According to r²SCAN+U+rVV10, NaCu$_3$F$_7$ [C2/c] has a max. atomic moment of 0.80 Bohr magnetons, a magnetization of 0.00 T and an energy advantage of parallel spin alignment over the best alternative arrangement of -18 meV per magnetic atom.
According to r²SCAN+rVV10, Sr$_2$MgP$_2$ [Cmc2$_1$] has an elastic shear modulus of 31 GPa and an E-modulus of 78 GPa.
According to hybrid DFT (HSE06), Be2GeSiN4 [Pc] has a calculated energy band gap of 6.07 eV.
At the GW (G₀W₀@HSE06) level, Ca$_3$Al$_2$N$_4$ [C2/c] shows a calculated energy band gap of 4.70 eV.